Calculated properties

Calculations on Zn on B's site in BN (space group F-43m) (charge 0, spin 1/2, about C3v symmetry, nucleus: Zn with 4 N at 1.80 to 1.86 Å, part of the defect, 1.86 Å from the atom with the most spin) with r2SCAN on HSE06 geometries yield an eQV_zz/h (⁶⁷Zn) of 49.7 MHz and a Voronoi spin population of the atom of 0.089 electrons. With DD-PBE0 on HSE06 geometries, we obtain for the S_O-V_Zn associate in B4 ZnO (charge +1, spin 1/2, about C1 symmetry, nucleus: Zn with 3 O at 1.92 to 1.93 Å and 1 S at 2.69 Å, 2.69 Å from the atom with the most spin) an eQV_zz/h (⁶⁷Zn) of 45.6 MHz and a Voronoi spin population of the atom of 0.060 electrons. Calculations on the Zn_Ga-Zn_Ga associate in hexagonal GaN (charge 0, spin 1, about Cs symmetry, nucleus: Zn with 4 N at 1.99 to 2.06 Å, part of the defect, 2.06 Å from the atom with the most spin, mean of 2 alike) with DD-PBE0 on HSE06 geometries (remark: probably depends on the cell's size) yield an eQV_zz/h (⁶⁷Zn) of 21.5 MHz and a Voronoi spin population of the atom of 0.046 electrons. Calculations on the Zn_In-Fᵢ associate in bixbyite In₂O₃ (space group Ia3̄) (charge -1, spin 1/2, on the In site with 6 O at a mean 2.18 Å, about C1 symmetry, nucleus: Zn with 6 O at 2.01 to 2.28 Å, part of the defect, 2.01 Å from the atom with the most spin) with hybrid DFT (HSE06) yield an eQV_zz/h (⁶⁷Zn) of -18.8 MHz, an EFG asymmetry (V_xx − V_yy)/V_zz of 0.57, a Voronoi spin population of the atom of 0.000 electrons, a PAW-sphere s spin population of the atom of -0.004 electrons, a p-orbital spin population in the atom's PAW sphere of -0.004 electrons and an atomic d spin population ρ_d (PAW sphere) of 0.007 electrons. With hybrid DFT (HSE06), we obtain for the Zn_Si-Coᵢ associate in c-Si (charge 0, spin 1/2, about Cs symmetry, nucleus: Zn with 4 Si at 2.29 to 2.60 Å and 1 Co at 2.40 Å, part of the defect, 2.4 Å from the atom with the most spin) (remark: the ground state is unsure; may be spin-contaminated; the sign means little, as η is near 1) an eQV_zz/h (⁶⁷Zn) of 39.3 MHz and an EFG asymmetry (V_xx − V_yy)/V_zz of 0.93. Calculations on N on O's site next to W on In's site in InGaZnO4 (space group P2/m) (Ga and Zn ordered in rows, charge +1, spin 1/2, on the In site with 6 O at a mean 2.19 Å and the O site with 1 Ga and 3 In at a mean 2.15 Å, about Cs symmetry, nucleus: Zn with 4 O at 1.96 to 2.02 Å, 3.64 Å from the atom with the most spin, mean of 2 alike) with PBEsol on HSE06 geometries (remark: sensitive to the k-mesh) yield an eQV_zz/h (⁶⁷Zn) of 5.33 MHz and a Voronoi spin population of the atom of 0.001 electrons. With PBEsol on HSE06 geometries, we obtain for the Zn_Al-V_N associate in w-AlN (charge +1, spin 1/2, about Cs symmetry, nucleus: Zn with 3 N at 1.95 to 1.97 Å, part of the defect, 3.38 Å from the atom with the most spin) an eQV_zz/h (⁶⁷Zn) of 59.4 MHz and a Voronoi spin population of the atom of 0.122 electrons. With PBEsol on HSE06 geometries, we obtain for Fe on Ga's site next to Zn on Ga's site in beta-Ga2O3 (space group C2/m) (charge -1, spin 5/2, on the Ga site with 4 O at a mean 1.84 Å and the Ga site with 6 O at a mean 2.00 Å, about C1 symmetry, nucleus: Zn with 4 O at 1.92 to 1.96 Å, part of the defect, 3.27 Å from the atom with the most spin) an eQV_zz/h (⁶⁷Zn) of 8.24 MHz and a Voronoi spin population of the atom of 0.017 electrons.